| Compound | Case | Functional | Remark | Result |
|---|---|---|---|---|
| interstitial H atom in the vicinity of the a-La2O3/a-SiO2 interface | at a depth of 3.1 Å in amorphous La2O3 from interface 1, bonded to 1 La + 1 O for q = +1 and to 3 La for q = -1 | HSE06 | one site in one model; this method missed its lab check | E(+1/-1) − EV, with EV of amorphous La2O3 3.33 eV; energy from the +1/-1 transition level up to the amorphous La2O3 CBM 1.39 eV; E(+1/-1) − EV, with EV of amorphous SiO2 5.44 eV; energy from the +1/-1 transition level up to the amorphous SiO2 CBM 2.03 eV |
| near-interface oxygen vacancy in a-La2O3/a-HfO2 | d = 2.2 Å from interface 2 into a-HfO2, local coordination 4 × Hf | HSE06 | one site in one model; the defect moves or rebonds away from this site; not converged with the cell's size; a lower structure may be missing; this method missed its lab check | E(+2/0) − EV, with EV of amorphous La2O3 3.59 eV; energy from the +2/0 transition level up to the amorphous La2O3 CBM 1.14 eV; E(+2/0) − EV, with EV of amorphous HfO2 4.33 eV; energy from the +2/0 transition level up to the amorphous HfO2 CBM 1.22 eV |